an individual Bi atom on the (211) surface of Mo was studied in r2SCAN+rVV10 (remark: the slab's magnetism may be an artefact), where its distance to the closest Mo atom at the transition state for the easiest surface hop equals 2.86 angstrom, its adatom height at the transition state of the easiest hop, relative to the clean surface's outermost atom equals 1.71 angstrom, its net atomic charge from Bader analysis at the saddle of the easiest hop equals -0.34 e and its unsigned Hirshfeld spin moment of the adatom in the transition state for the easiest hop equals 0.01 μB.